Computed values

compound; space group; system; method; bulk modulus K [GPa]
Sn4CuLiScHf; #25; -; PET-OMat-S (machine-learned potential); 72
Rb2GeClBr3; Immm; -; PET-OMAD-S (machine-learned potential); 19
BiCuSr; #187; -; DFT-PBEsol; 47
IrOs5; #38; -; PET-OMat-S (machine-learned potential); 373
Sr4Se3; #166; -; DFT-PBEsol; 34
Al6Ba5; #187; -; DFT-HSE06; 29
Au3Sr4Sb; #139; -; DFT-HSE06; 38
Zn3Fe2Ge; #194; -; SevenNet-l3i5 (machine-learned potential); 143
Ga2SSe2; #164; -; DFT (LDA); 42
Pd3W; #223; -; DFT-HSE06; 248
Zr3Ti3CoSeS; P-6; -; DFT-HSE06; 150
In3Co2; #164; -; PET-OMat-S (machine-learned potential); 97
Al2Ba2O5; #123; under an applied pressure of 20 GPa; rigid-ion Morse (force field); 214
ZnCu2Ag6; #69; -; DFT-PBEsol; 127
SnHf3S5Se3; #156; -; PET-OMAD-S+D3(BJ) (machine-learned potential); 45
AgCo2Si4; #166; -; PET-OMat-S (machine-learned potential); 118